HSE06 gives a defect pair of Si-site Mg and Si-site Sc in 4H-SiC (P63mc) (4H polytype, charge -1, spin 1, on the hexagonal site of Si and the quasi-cubic site of Si, about C1 symmetry, nucleus: Si with 4 C at 1.81 to 1.89 Å, 1.81 Å from the atom with the most spin) (remark: the ground state is unsure; the isotropic part lacks core polarization) an isotropic HFCC of ²⁹Si of 13.8 MHz and an anisotropic ²⁹Si hyperfine constant b (A∥ = a + 2b) of 0.27 MHz.
r2SCAN on HSE06 geometries gives a defect pair of a substitutional Bi atom and a Si interstitial in diamond cubic Si (Fd-3m) (charge 0, spin 1/2, about Cs symmetry, nucleus: Si with 4 Si at 2.29 to 2.36 Å, 3.69 Å from the atom with the most spin, mean of 2 alike) (remark: the isotropic part lacks core polarization) an isotropic HFCC of ²⁹Si of -35.1 MHz and an anisotropic ²⁹Si hyperfine constant b (A∥ = a + 2b) of -1.59 MHz.